{"formula": "β-Si3N4(0001) (surface coverage per nm²: 6.0 Cl, 6.0 NH)", "case": "reaction Cl* + RuO4 → RuO4Cl* (bound by one of its O in the place of that Cl), 1.50 nm² periodic slab, gas held at 10 Pa", "xc": "transition-state theory on r2SCAN+rVV10", "remark": "this method missed its lab check on sticking probabilities; a lower path may exist; the product can fall back, so it assumes a further step that takes 1 s", "log10 of the net rate per site in s⁻¹ at 150 °C, ignoring competing reactions": -18.1, "log10 of the net rate per site in s⁻¹ at 250 °C, ignoring competing reactions": -14.6, "log10 of the net rate per site in s⁻¹ at 350 °C, ignoring competing reactions": -13.4, "log10 of the net rate per site in s⁻¹ at 450 °C, ignoring competing reactions": -13.2}
{"formula": "a-HfO2 (F coverage: 6.7 nm⁻²)", "case": "reaction [C6H7N]* + HfCl4 → [C6H7N]·HfCl4 at a full inhibitor layer of aniline (bound by aniline → aniline*; 3.3 per nm²), less one molecule per cell,, 1.19 nm² supercell", "xc": "r2SCAN+rVV10", "remark": "one patch of a glass that a learned potential made; the slab has a lower form", "Bader charge of the reacting N atom at the transition state [e]": -1.31}
{"formula": "Ru(0001), with a quarter layer of O in hcp hollows (2×2)", "case": "tetrakis(dimethylamido)hafnium adsorbed on a full inhibitor layer of aniline (bound by aniline → C6H6N* + ½ H2; 4.0 per nm²), 1.76 nm² cell, gas at 10 Pa", "xc": "transition-state theory on rev-vdW-DF2//r2SCAN+rVV10", "remark": "not checked against measurements; with estimated vibrations", "log10 of the equilibrium fractional coverage of the molecular (non-dissociated) precursor state at 250 °C, ignoring its reactions": -10.2}
{"formula": "OH-terminated hexagonal La2O3(0001) at a coverage of 10.0 OH nm⁻²", "case": "reaction O-H* + Ru(EtCp)2 → O-Ru(EtCp)* + EtCpH (Ru(EtCp)2 = bis(ethylcyclopentadienyl)ruthenium) at a full inhibitor layer of butanethiol (bound by BuSH + OH* → C4H9S* + H2O; 5.8 per nm²), less one molecule per cell,, 1.20 nm² periodic slab, gas held at 10 Pa", "xc": "transition-state theory on r2SCAN+rVV10", "remark": "not checked against measurements; from a constrained structure, not a true saddle; the slab has a lower form; the surface has many forms, and lower ones may exist; with estimated vibrations", "log10 of the prefactor of the reaction from the adsorbed state in s⁻¹ at 250 °C": 12.8, "log10(k/s⁻¹) from the adsorbed state at 250 °C": -54.8}
{"formula": "bare Mo(110)", "case": "MoO2Cl2 adsorbed on a full inhibitor layer of tris(dimethylamino)(methyl)silane (bound by SiMe(NMe2)3 → SiC5H15N2* + C2H6N*; 1.3 per nm²), less one molecule per cell,, 1.54 nm² cell, gas at 10 Pa", "xc": "transition-state theory on r2SCAN+rVV10", "remark": "not checked against measurements; with estimated vibrations", "log10 of the equilibrium fractional coverage of the molecular (non-dissociated) precursor state at 400 °C, ignoring its reactions": 0.0}
{"formula": "bare TiN(100) surface", "case": "SiH3(NSi2H6) adsorbed on a full inhibitor layer of butanethiol (bound by BuSH → C4H9S* + ½ H2; 5.6 per nm²), less one molecule per cell,, 1.78 nm² supercell", "xc": "r2SCAN+rVV10", "remark": "not checked against measurements; its electronic state is in doubt; the reference layer relaxed to a lower form", "adsorption energy for molecular (undissociated) adsorption, negative if favorable [eV]": -0.38}
{"formula": "Si(100)-(2×1), with one H on each dimer atom, carrying the product of Mo(MeCp)(CO)2(NO) → Mo(MeCp)(CO)(NO)* + CO", "case": "reaction MoH(MeCp)(CO)(NO)* + H2 → MoH2(CO)(NO)* + MeCpH, 1.18 nm² periodic slab, gas held at 10 Pa", "xc": "transition-state theory on ωB97M-V//r2SCAN+rVV10", "remark": "not checked against measurements; a lower path may exist; other bonds change too; the product can fall back, so it assumes a further step that takes 1 s", "log10 of the net rate per site in s⁻¹ at 150 °C, ignoring competing reactions": -28.0, "log10 of the net rate per site in s⁻¹ at 250 °C, ignoring competing reactions": -22.9, "log10 of the net rate per site in s⁻¹ at 350 °C, ignoring competing reactions": -18.1, "log10 of the net rate per site in s⁻¹ at 450 °C, ignoring competing reactions": -14.6}
{"formula": "clean Cu(111)", "case": "reaction [C6H6N]* + Hf(MeCp)2Me(OMe) → Me* + [C6H6N]Hf(MeCp)2(OMe) (Hf(MeCp)2Me(OMe) = methoxo(methyl)bis(methylcyclopentadienyl)hafnium) at a full inhibitor layer of aniline (bound by aniline → C6H6N* + ½ H2; 5.4 per nm²), less one molecule per cell,, 1.48 nm² periodic slab, gas held at 10 Pa", "xc": "transition-state theory on rev-vdW-DF2//r2SCAN+rVV10", "remark": "not checked against measurements; a surface atom is drawn up, over an unknown barrier; from a constrained structure, not a true saddle; the top may be a constrained point on the way into the layer; with estimated vibrations", "Arrhenius activation energy referenced to the adsorbed state at 250 °C [eV]": 2.16, "log10(k/s⁻¹) from the adsorbed state at 250 °C": -9.2, "log10 of the backward rate constant (s⁻¹) at 250 °C": 3.5, "decadic logarithm of the reaction probability per incident molecule at 250 °C": -23.8}
{"formula": "clean W(110)", "case": "reaction Hf(NMe2)4 → Hf(NMe2)3* + NMe2* (Hf(NMe2)4 = tetrakis(dimethylamido)hafnium) at a full inhibitor layer of phenylphosphonic acid (bound by PhPO3H2 → PC6H6O3* + ½ H2; 2.0 per nm²), 1.48 nm² periodic slab, gas held at 10 Pa", "xc": "transition-state theory on rev-vdW-DF2//r2SCAN+rVV10", "remark": "not checked against measurements; from a constrained structure, not a true saddle; other bonds change too; with estimated vibrations", "log10 of the net rate per site in s⁻¹ at 150 °C, ignoring competing reactions": -25.6, "log10 of the net rate per site in s⁻¹ at 250 °C, ignoring competing reactions": -22.1, "log10 of the net rate per site in s⁻¹ at 350 °C, ignoring competing reactions": -19.6}
{"formula": "amorphous SiO2 with 4.1 OH per nm²", "case": "reaction O-H* + Ru(EtCp)2 → O-Ru(EtCp)* + EtCpH (Ru(EtCp)2 = bis(ethylcyclopentadienyl)ruthenium) at a full inhibitor layer of benzoic acid (bound by PhCOOH + OH* → C7H5O2* + H2O; 3.4 per nm²), less one molecule per cell,, 1.45 nm² cell", "xc": "r2SCAN+rVV10", "remark": "one patch of a glass that a learned potential made; the slab has a lower form", "Bader charge of the reacting O atom at the transition state [e]": -1.44, "Bader charge of the reacting H atom at the transition state [e]": 0.43, "Bader charge of the reacting Ru atom at the transition state [e]": 0.81, "Bader charge of the reacting C atom at the transition state [e]": -0.18}
{"formula": "clean Pt(111)", "case": "(2,4-dimethylpentadienyl)(ethylcyclopentadienyl)ruthenium adsorbed, 1.07 nm² supercell", "xc": "transition-state theory on r2SCAN+rVV10", "remark": "its electronic state is in doubt; the adsorbed molecule has a nearly broken bond", "kB T² d ln k_des/dT for molecular desorption at 250 °C [eV]": 3.26, "log₁₀ of the Arrhenius prefactor for desorption of the intact molecule, in s⁻¹, at 250 °C": 20.3, "log10 of the rate constant for non-dissociative desorption in s⁻¹ at 150 °C": -18.6, "log10 of the rate constant for non-dissociative desorption in s⁻¹ at 250 °C": -11.1, "log10 of the rate constant for non-dissociative desorption in s⁻¹ at 350 °C": -6.1, "log10 of the rate constant for non-dissociative desorption in s⁻¹ at 450 °C": -2.5}
{"formula": "Ge(100)-(2×1) with H-Ge-Ge-H surface dimers (one H per dimer atom)", "case": "reaction Ge-H* + RuO4 → Ge-(RuO4·H)*, 1.28 nm² periodic slab, gas held at 10 Pa", "xc": "transition-state theory on HSE06-D3(BJ)//r2SCAN+rVV10", "remark": "r2SCAN+rVV10 missed its lab check on sticking probabilities; a lower path may exist; an electron probably moves on adsorption; its electronic state is in doubt; the path was followed in a higher electronic state", "Arrhenius activation energy referenced to the adsorbed state at 250 °C [eV]": 0.07, "log10(k/s⁻¹) from the adsorbed state at 250 °C": 11.9}
{"formula": "native-oxide model for ruthenium consisting of a disordered RuO2 layer on Ru(0001) with 3.8 OH per square nanometre", "case": "reaction O-H* + Ru(EtCp)2 → O-Ru(EtCp)* + EtCpH (Ru(EtCp)2 = bis(ethylcyclopentadienyl)ruthenium) at a full inhibitor layer of acetylacetone (enol) (bound by Hacac + OH* → C5H7O2* + H2O; 2.5 per nm²), less one molecule per cell,, 1.57 nm² periodic slab, gas held at 10 Pa", "xc": "transition-state theory on rev-vdW-DF2//r2SCAN+rVV10", "remark": "not checked against measurements; from a constrained structure, not a true saddle; its electronic state is in doubt; one patch of a glass that a learned potential made; with estimated vibrations", "Arrhenius activation energy referenced to the adsorbed state at 250 °C [eV]": 2.23, "log10(k/s⁻¹) from the adsorbed state at 250 °C": -8.8, "log10 of the backward rate constant (s⁻¹) at 250 °C": 7.2, "decadic logarithm of the reaction probability per incident molecule at 250 °C": -17.5}